Compound & Case & Theory & Remark & per-cell infrared absorption intensity for light polarized normal to the surface [km/mol] \\
\hline
alpha-cristobalite SiO2 (101) surface carrying 4.9 × 10¹⁴ single silanols/cm² & band of the bend of CH bonded to two C and O (mixed with the umbrella of CH3 bonded to C; 3 modes per cell) at the reacting site after the step O-SiMe3* + [AlMe2(OiPr)]2 → O-Al2Me3(OiPr)2* + SiMe4 (earlier: SiMe3(NMe2) binds at O-H and loses NMe2 as HNMe2), supercell cross-section 1.6 nm² & r2SCAN+rVV10 & not checked against measurements; the product may have lower forms & 2.9 \\